Simulation summary

Mg2SnSiAs4 (I-4), In substituting for Mg (site 2 of 2), 1 in 10 by PET-MAD-S 1.6+D3(BJ) (machine-learned potential) => substitution energy 0.75 eV
Ti2ZnN MAX phase, antimony-for-zinc substitution, 1/8 substitution by DFT (LDA) (remark: doubtful: it includes the strain energy of another functional's geometry) => substitution energy -1.52 eV
D024 TiPd3 (P63/mmc), Bi substituting for Ti (site 2 of 2), 1 in 12 by hybrid DFT (HSE06) => substitution energy 1.72 eV
stannite Cu2ZnGeS4, indium-for-germanium substitution, 1/5 substitution by hybrid DFT (HSE06) (remark: doubtful: it includes the strain energy of another functional's geometry) => substitution energy 0.23 eV
MgZr12Al3 (P4/mmm, tetragonal), indium-for-aluminum substitution (site 2 of 2), 1/6 substitution by DFT (r2SCAN) => substitution energy 0.08 eV
Mg5ZnO6 (P-3m1), In substituting for Zn, 1 in 4 by r²SCAN+D3(BJ)-ATM => substitution energy 2.67 eV
TiS2 (I4_1/amd, tetragonal), molybdenum-for-titanium substitution, 1/8 substitution by hybrid DFT (HSE06) (remark: doubtful: it includes the strain energy of another functional's geometry) => substitution energy 3.31 eV
ilmenite MgTiO3, ruthenium-for-magnesium substitution, 1/8 substitution by DFT-PBEsol => substitution energy 5.42 eV
MgYAl (P31m, trigonal), germanium-for-aluminum substitution (next to 3 Mg and 6 Y), 1/9 substitution by PET-MAD-S 1.6 (machine-learned potential) => substitution energy -1.27 eV
Mg4CuO5 (I4/mmm, tetragonal), antimony-for-copper substitution, 1/5 substitution by DFT-PBEsol => substitution energy -0.58 eV
Hf6InN (R-3, rhombohedral), arsenic-for-nitrogen substitution, 1/4 substitution by PET-MAD-S 1.6 (machine-learned potential) => substitution energy 3.99 eV
MnTe2 (P-3m1, trigonal), iron-for-manganese substitution, 1/9 substitution by DFT (LDA) (remark: doubtful: it includes the strain energy of another functional's geometry) => substitution energy 0.16 eV